Calculated properties

DFT (r2SCAN) gives Ba₃MoO₆ in C2/m an electronic permittivity of 4.47, an ionic permittivity of 32.3, a refractive index of 2.11, a birefringence of 0.023, a reflectance below the gap of 0.128 and an electronic polarisability of 21.6 Å³ per formula unit.